Computed values

1. clean (110) facet of W, reaction Ru(EtCp)2 → C14H17Ru* + H* (by C-H scission; Ru(EtCp)2 = bis(ethylcyclopentadienyl)ruthenium) at a full inhibitor layer of aniline (bound by aniline → C6H6N* + ½ H2; 2.7 per nm²), 1.48 nm² supercell: r2SCAN+rVV10 (remark: the inhibitors move aside, over an unknown barrier) Bader partial charge on the reacting W atom in the transition-state structure 0.40 e, Bader partial charge on the reacting C atom in the transition-state structure -0.44 e, Bader partial charge on the reacting H atom in the transition-state structure -0.12 e